Simulation summary

r2SCAN-L run on Sc5Ru4Au [P4/mmm, No. 123] (remark: doubtful: it includes the strain energy of another functional's geometry) finished: formation energy from the elements = -0.65 eV/atom
MACE-MPA-0 (machine-learned potential) run on SrAg2Al2 [I4/mmm, No. 139] finished: formation energy from the elements = -0.25 eV/atom
PBEsol run on ordered V2In0.5Al0.5C [P-6m2, No. 187] finished: formation energy from the elements = -0.50 eV/atom
r2SCAN+SOC run on YRu4Sn6 [I-42m, No. 121] (remark: doubtful: it includes the strain energy of another functional's geometry) finished: formation energy from the elements = -0.33 eV/atom
MS2 run on CsBr2 [I4/mmm] (remark: doubtful: it includes the strain energy of another functional's geometry) finished: formation energy from the elements = -1.40 eV/atom
GAM run on ordered ZnS0.2Se0.6Te0.2 [R3m, No. 160] (remark: doubtful: it includes the strain energy of another functional's geometry) finished: formation energy from the elements = -0.48 eV/atom
PET-OMat-S (machine-learned potential) run on CaYPt2 [P4/mmm] finished: formation energy from the elements = -1.08 eV/atom
r2SCAN run on ordered MgSe0.8Te0.2 [I-4m2, No. 119] finished: formation energy from the elements = -1.37 eV/atom
PBEsol run on La2PtAs2 [P6_3/mmc, No. 194] finished: formation energy from the elements = -1.39 eV/atom
PET-MAD-S 1.6+D3(BJ) (machine-learned potential) run on SrHN [I4mm, No. 107] finished: formation energy from the elements = -0.84 eV/atom
PET-OMAD-S (machine-learned potential) run on NaAg5As2S8 [Pm, No. 6] finished: formation energy from the elements = -0.19 eV/atom
vdW-DF-cx run on Ta2Nb2Pt5 [Immm, No. 71] (remark: doubtful: it includes the strain energy of another functional's geometry) finished: formation energy from the elements = -0.51 eV/atom
PBEsol run on Ba3In2As2P2 [Cm, No. 8] finished: formation energy from the elements = -0.81 eV/atom
SevenNet-0 (machine-learned potential) run on RbSmSe2 [R-3m, No. 166] finished: formation energy from the elements = -1.75 eV/atom
PET-OMat-S (machine-learned potential) run on CoNi3Cu2Al6 [P4mm] finished: formation energy from the elements = -0.49 eV/atom
optPBE-vdW run on Zr6CuAs2 [P-62m] (remark: doubtful: it includes the strain energy of another functional's geometry) finished: formation energy from the elements = -0.64 eV/atom
r2SCAN run on InGaTe5 [Cmc2_1, No. 36] (remark: doubtful: it includes the strain energy of another functional's geometry) finished: formation energy from the elements = -0.30 eV/atom
LDA run on IrCo4Al5 [Cmmm, No. 65] (remark: doubtful: it includes the strain energy of another functional's geometry) finished: formation energy from the elements = -0.71 eV/atom
LDA run on TaS2H [R3m, No. 160], 2D slab, 1 layer finished: formation energy from the elements = -1.06 eV/atom
HSE06 run on TiZn6 [R-3m, No. 166] (remark: doubtful: it includes the strain energy of another functional's geometry) finished: formation energy from the elements = -0.06 eV/atom
HSE06 run on LaAl3O6 [C2/c, No. 15] finished: formation energy from the elements = -3.22 eV/atom
PBEsol run on Zr3VN [C2/m, No. 12] finished: formation energy from the elements = -0.69 eV/atom
LDA run on TaIrCo [P6_3/mmc, No. 194] finished: formation energy from the elements = -0.51 eV/atom
PBEsol run on ZnSiO3 [Pnma, No. 62] finished: formation energy from the elements = -2.18 eV/atom; vs observed: ZnSiO3 (phase not stated): formation enthalpy = -1260 kJ/mol (298 K)
PBEsol run on AuHgS [C2/m, No. 12] finished: formation energy from the elements = -0.10 eV/atom
MACE-MPA-0 (machine-learned potential) run on Al2Ge2O7 [C2/c, No. 15] finished: formation energy from the elements = -2.43 eV/atom
r2SCAN run on ordered PbSe0.625S0.125Te0.25 [F222, No. 22] finished: formation energy from the elements = -0.62 eV/atom
r2SCAN+rVV10 run on In5Ga2As7 [R3m] (remark: doubtful: it includes the strain energy of another functional's geometry) finished: formation energy from the elements = -0.35 eV/atom
r2SCAN run on TaV2Ru [F-43m, No. 216] finished: formation energy from the elements = -0.28 eV/atom
PBEsol run on HfZrTi2C2N2 [C2/m] finished: formation energy from the elements = -1.39 eV/atom
MS-B86bl run on TaMo3C4 [Pm-3m, No. 221] finished: formation energy from the elements = 0.01 eV/atom
LDA run on K2CdSnS4 [I-42m, No. 121] (remark: doubtful: it includes the strain energy of another functional's geometry) finished: formation energy from the elements = -0.93 eV/atom